gaseous GeMe(OMe), name: methoxo(methyl)germanium by B2GP-PLYP-D3(BJ)//ωB97X-D3(BJ) (remark: not checked against measurements) -> ionisation energy (vertical) 8.55 eV, adiabatic IE 8.17 eV, vertical first electron affinity 0.13 eV, adiabatic electron affinity (AEA) 0.33 eV, vertical electron detachment energy of the anion 0.47 eV
gaseous InMeF(dmp), name: (3-dimethylaminopropyl)fluoro(methyl)indium by ωB97M-V//ωB97X-D3(BJ) (remark: not checked against measurements) -> ionisation energy (vertical) 8.77 eV, adiabatic IE 7.72 eV
gaseous GaF2I, name: difluoroiodogallium by r2SCAN-D4//ωB97X-D3(BJ) (remark: this method's mean absolute error is over its lab check's limit) -> ionisation energy (vertical) 10.69 eV
gaseous RhMe3, name: trimethylrhodium by CCSD(T)//ωB97X-D3(BJ) (remark: not checked against measurements) -> ionisation energy (vertical) 8.05 eV, adiabatic IE 7.89 eV, adiabatic electron affinity (AEA) 0.42 eV, vertical electron detachment energy of the anion 1.77 eV
gaseous In(hmds), name: (bis(trimethylsilyl)amido)indium by B2GP-PLYP-D3(BJ)//ωB97X-D3(BJ) (remark: not checked against measurements) -> ionisation energy (vertical) 8.11 eV, adiabatic IE 7.65 eV, vertical first electron affinity 0.07 eV, adiabatic electron affinity (AEA) 0.30 eV, vertical electron detachment energy of the anion 0.43 eV
gaseous TiCl2Br2, name: dibromodichlorotitanium by r2SCAN-D4//ωB97X-D3(BJ) -> ionisation energy (vertical) 10.47 eV
gaseous GeMe3(SMe), name: (methanethiolato)trimethylgermane by B2GP-PLYP-D3(BJ)//ωB97X-D3(BJ) (remark: not checked against measurements) -> ionisation energy (vertical) 8.41 eV, adiabatic IE 8.13 eV
gaseous RuOCl2, name: dichlorooxoruthenium by ωB97M-V//ωB97X-D3(BJ) (remark: not checked against measurements; a ground state's spin is unsure) -> ionisation energy (vertical) 10.07 eV, adiabatic IE 9.99 eV, vertical first electron affinity 2.78 eV, adiabatic electron affinity (AEA) 3.11 eV
gaseous SiF2I2, name: difluorodiiodosilane by ωB97M-V//ωB97X-D3(BJ) -> ionisation energy (vertical) 10.02 eV, adiabatic IE 9.82 eV
gaseous Ru(allyl)(CO), name: (allyl)(carbonyl)ruthenium by ωB97M-V//ωB97X-D3(BJ) (remark: not checked against measurements) -> ionisation energy (vertical) 7.55 eV, adiabatic IE 6.96 eV
gaseous Ta(SH)5, name: pentakis(sulfanyl)tantalum by ωB97M-V//ωB97X-D3(BJ) (remark: not checked against measurements) -> ionisation energy (vertical) 9.44 eV, adiabatic IE 8.45 eV, vertical first electron affinity 2.28 eV, adiabatic electron affinity (AEA) 2.70 eV, vertical electron detachment energy of the anion 3.00 eV
gaseous HfCp2Cl2, name: dichlorobis(cyclopentadienyl)hafnium by ωB97M-V//ωB97X-D3(BJ) (remark: not checked against measurements) -> ionisation energy (vertical) 8.74 eV, adiabatic IE 8.43 eV, vertical first electron affinity 0.13 eV, adiabatic electron affinity (AEA) 0.59 eV, vertical electron detachment energy of the anion 0.90 eV
gaseous PhNO2, name: nitrobenzene by CCSD(T)//ωB97X-D3(BJ) -> ionisation energy (vertical) 10.13 eV, adiabatic IE 9.89 eV, adiabatic electron affinity (AEA) 0.96 eV
gaseous AlCl2(OiPr), name: dichloro(isopropoxo)aluminium by ωB97M-V//ωB97X-D3(BJ) (remark: not checked against measurements) -> ionisation energy (vertical) 10.68 eV, adiabatic IE 9.80 eV, adiabatic electron affinity (AEA) 0.82 eV, vertical electron detachment energy of the anion 2.20 eV
gaseous TiCp(NH2)2, name: diamido(cyclopentadienyl)titanium by PBE0-D3(BJ)//ωB97X-D3(BJ) (remark: not checked against measurements) -> ionisation energy (vertical) 6.33 eV, adiabatic IE 6.23 eV, adiabatic electron affinity (AEA) -0.03 eV, vertical electron detachment energy of the anion 0.31 eV
gaseous SeF4, name: selenium tetrafluoride by ωB97M-V//ωB97X-D3(BJ) (remark: not checked against measurements) -> ionisation energy (vertical) 13.06 eV, adiabatic IE 12.39 eV, vertical first electron affinity 0.44 eV, vertical electron detachment energy of the anion 4.47 eV
gaseous Ga(SiH3)2, name: bis(silyl)gallium by ωB97M-V//ωB97X-D3(BJ) (remark: not checked against measurements) -> ionisation energy (vertical) 7.07 eV, adiabatic IE 6.16 eV, vertical first electron affinity 1.16 eV, adiabatic electron affinity (AEA) 1.92 eV, vertical electron detachment energy of the anion 2.53 eV
gaseous CF2=CFCH=CH2, name: 1,1,2-trifluoro-1,3-butadiene by B2GP-PLYP-D3(BJ)//ωB97X-D3(BJ) -> ionisation energy (vertical) 9.23 eV, adiabatic IE 8.85 eV, adiabatic electron affinity (AEA) -0.01 eV
gaseous PtH, name: platinum monohydride by ωB97M-V//ωB97X-D3(BJ) (remark: not checked against measurements; spin-contaminated) -> ionisation energy (vertical) 9.24 eV
gaseous Al(SiH3)Cl2, name: dichloro(silyl)aluminium by B2GP-PLYP-D3(BJ)//ωB97X-D3(BJ) (remark: not checked against measurements) -> ionisation energy (vertical) 10.37 eV, adiabatic IE 9.39 eV, vertical first electron affinity 0.20 eV, adiabatic electron affinity (AEA) 1.16 eV, vertical electron detachment energy of the anion 2.14 eV
gaseous SiF4(NMe3), name: tetrafluoro(trimethylamine)silicon by r2SCAN-D4//ωB97X-D3(BJ) (remark: not checked against measurements) -> ionisation energy (vertical) 10.74 eV, adiabatic IE to a weakly bound cationic complex of fragments 7.85 eV
gaseous ZrCl(OH)3, name: chlorotrihydroxozirconium by PBE0-D3(BJ)//ωB97X-D3(BJ) (remark: not checked against measurements) -> ionisation energy (vertical) 10.72 eV
gaseous CrCl4, name: chromium tetrachloride by ωB97M-V//ωB97X-D3(BJ) (remark: not checked against measurements; unsure, as CCSD(T) disagrees) -> ionisation energy (vertical) 10.78 eV, adiabatic IE 10.60 eV, adiabatic electron affinity (AEA) 4.32 eV
gaseous IrCl4, name: iridium tetrachloride by PBE0-D3(BJ)//ωB97X-D3(BJ) (remark: not checked against measurements) -> ionisation energy (vertical) 10.59 eV, adiabatic IE 9.33 eV, vertical first electron affinity 4.27 eV, adiabatic electron affinity (AEA) 4.41 eV, vertical electron detachment energy of the anion 4.53 eV
gaseous CH2FCHF2, name: 1,1,2-trifluoroethane by r2SCAN-D4//ωB97X-D3(BJ) (remark: this method's mean absolute error is over its lab check's limit) -> ionisation energy (vertical) 11.93 eV
gaseous Si(OMe)(OEt), name: ethoxo(methoxo)silicon by PBE0-D3(BJ)//ωB97X-D3(BJ) (remark: not checked against measurements) -> ionisation energy (vertical) 8.95 eV, adiabatic IE 8.28 eV
gaseous As(OEt)3, name: triethoxyarsine by B2GP-PLYP-D3(BJ)//ωB97X-D3(BJ) (remark: not checked against measurements) -> ionisation energy (vertical) 9.44 eV, adiabatic IE 8.63 eV
gaseous LuCl3, name: lutetium trichloride by PBE0-D3(BJ)//ωB97X-D3(BJ) (remark: not checked against measurements) -> ionisation energy (vertical) 11.01 eV, adiabatic IE 10.56 eV, vertical first electron affinity 1.48 eV, adiabatic electron affinity (AEA) 1.58 eV, vertical electron detachment energy of the anion 1.79 eV
gaseous Me-amd, name: the neutral radical of the N,N'-dimethylacetamidinato ligand by PBE0-D3(BJ)//ωB97X-D3(BJ) (remark: not checked against measurements) -> ionisation energy (vertical) 9.03 eV, adiabatic ionization energy (AIE) including structural rearrangement of the cation 8.20 eV, vertical first electron affinity 1.38 eV, vertical electron detachment energy of the anion 1.70 eV
gaseous SbCl, name: antimony monochloride by PBE0-D3(BJ)//ωB97X-D3(BJ) (remark: not checked against measurements) -> ionisation energy (vertical) 8.48 eV, adiabatic IE 8.42 eV, vertical first electron affinity 1.37 eV, adiabatic electron affinity (AEA) 1.49 eV, vertical electron detachment energy of the anion 1.57 eV
gaseous IrCl, name: iridium monochloride by ωB97M-V//ωB97X-D3(BJ) (remark: not checked against measurements; not a one-electron transition, so may not be a spectrum's first strong band) -> ionisation energy (vertical) 9.13 eV
gaseous Ga(OAc), name: (acetato)gallium by B2GP-PLYP-D3(BJ)//ωB97X-D3(BJ) (remark: not checked against measurements) -> ionisation energy (vertical) 9.16 eV, adiabatic IE 8.90 eV